At the TASK level, (W_Ga + H) near the a-SiO2/a-InGaZnO4 interface (model 2) (depth in a-InGaZnO4 = 2.5 Å, relative to interface 1) (remark: one site in one model; the glass itself may hold the carrier; the passivant doesn't stay bonded at the defect; includes a wider rearrangement of the stack; its depth differs with its charge; the same calculation in HSE06 missed its lab check) shows a thermodynamic charge-state transition energy (+1/0) measured from the valence band top of amorphous InGaZnO4 of 2.22 eV.